crystal	system	functional	remark	result
CHCHCHCHCHC* → CCHCHCHCHC* + H* on Rh(111)	-	optB88-vdW//rev-vdW-DF2	the same calculation in rev-vdW-DF2 missed its lab check	forward barrier Ea,fwd, referenced to the adsorbed reactant 0.40 eV
indium zinc oxide (amorphous, 1 In per 3 Zn)	Zn atom (bonded to 4 O; 3.57 Å from the defect) at an O vacancy holding one H (charge -1; as H on metal; the missing O was bonded to 1 In and 3 Zn; nearest metals Zn at 2.0 Å, Zn at 2.1 Å, Zn at 2.4 Å, In at 2.5 Å and Zn at 3.1 Å)	r²SCAN	not checked against measurements; a learned potential made the glass; it may ionize in a larger cell; metals trap two of the electrons, and in HSE06 such forms are almost never as stable as charge +1; includes a lasting rearrangement of the glass; without the cell's charged background, about 0.2 eV higher per unit of positive charge; with the core hole its sign may differ	Zn 1s binding energy shift in the initial-state approximation, relative to the Zn mean in the pristine film 0.21 eV; Zn 1s binding energy shift in the initial-state approximation, relative to the same atom without the defect 0.12 eV
anti-post-perovskite V₃PN	-	HSE	not checked against measurements; this method has a lower state, which isn't used	product of bulk resistivity and electron mean free path for current along a, with constant mean free path 10.8 ×10⁻¹⁶ Ω m²; b-axis ρ₀λ figure of merit in the constant-mean-free-path approximation 20.1 ×10⁻¹⁶ Ω m²; ρ₀λ product along c (constant mean free path approximation) 14.4 ×10⁻¹⁶ Ω m²; directionally averaged resistivity–mean free path product, constant-λ approximation 14.1 ×10⁻¹⁶ Ω m²
gaseous Te(OEt)2⁻	doublet, anion of: diethoxotellurium	ωB97X-D3(BJ)	-	charge on the Te atom from Hirshfeld population analysis (HPA) -0.03 e; Hirshfeld charge on each ethoxo ligand -0.48 e; Te Hirshfeld spin population 0.77; Hirshfeld spin population on each ethoxo ligand 0.11
CH₂N* → HCN* + H* on N/Ti-terminated TiN(100)	-	harmonic transition-state theory on optB88-vdW//rev-vdW-DF2	the same calculation in rev-vdW-DF2 missed its lab check on barriers	log10(kf/s⁻¹) at 200 °C 3.8; log10(kf/s⁻¹) at 300 °C 5.3; log10(kf/s⁻¹) at 400 °C 6.4; log10 kb (s⁻¹ per site, unit coverages) at 300 °C 13.1
vacuum-separated Hf₀.₅Zr₀.₅O₂ (010) slab containing 2 cation planes and constructed from the non-centrosymmetric orthorhombic structure (space group Pca2_1)	polar axis c, Hf and Zr in alternate planes, in-plane lattice relaxed, with areas as cut, bare	HSE06 on r²SCAN+rVV10 geometries	not checked against measurements	energy of the uncleaved crystal above the bulk monoclinic phase (space group P21/c) 66.5 meV per cation
GaN	As at an interstitial site (Asᵢ)	r²SCAN with HSE06 band edges	a lower state may be missing; a further charge may be stable	most positive thermodynamically stable charge state 3 e; lowest stable defect charge state -1 e
amorphous InGaZnO_x (In/Ga/Zn molar ratio 3/1/1)	In atom (bonded to 5 O; 3.47 Å from the defect) at an O vacancy (charge +2; the missing O was bonded to 2 In and 2 Zn; nearest metals Zn at 2.2 Å, In at 2.4 Å, In at 2.5 Å, Zn at 2.7 Å and Ga at 3.4 Å)	LAK on r²SCAN geometries	such values missed their lab check, which had only other elements; a learned potential made the glass	¹¹⁵In quadrupolar coupling constant C_Q 205 MHz
Si	complex of N on a lattice site and Zn on a lattice site (N(Si)–Zn(Si)), charge 0, spin 1/2, about Cs symmetry, nucleus: N with 3 Si at 1.90 Å, part of the defect, 4.1 Å from the atom with the most spin	r²SCAN on HSE06 geometries	-	¹⁴N quadrupole coupling constant e²qQ/h -2.15 MHz; Voronoi spin population of the atom 0.007 electrons
appearance of O⁺ from gaseous MoOBr under electron impact (co-products: MoBr + 2 e⁻)	-	r²SCAN-D4//ωB97X-D3(BJ)	not checked against measurements	minimum energy thermochemically required for the reaction at 0 K 19.93 eV
the gas-phase ion-pair formation e⁻ + Te(tBu) → Te⁻ + tBu⁺ + e⁻	-	PBE0-D3(BJ)//ωB97X-D3(BJ)	not checked against measurements	minimum energy thermochemically required for the reaction at 0 K 6.78 eV
one Al atom on free-standing pristine monolayer 1H-WSe2	-	RPBE on r²SCAN+rVV10 geometries	the same calculation in r2SCAN+rVV10 missed its lab check	Eb at the lowest-energy site, relative to the free atom (positive = bound) 0.38 eV; ΔETS for atom permeation, referenced to the gas-phase atom 2.16 eV